r2SCAN run on Si [Fd-3m], interstitial W at the 90° Shockley partial, Burgers vector 1/6⟨112⟩, line along ⟨110⟩, glide plane (111), core structure: glide set, with the double-period reconstruction, one defect per 15.4 Å of line finished: dNN(W), bulk, q = 0 = 2.44 Å, Löwdin charge of W in the bulk, charge state 0 = 0.04 e, relaxation volume Ω_rel in the bulk for charge state 0 = 2.5 Å3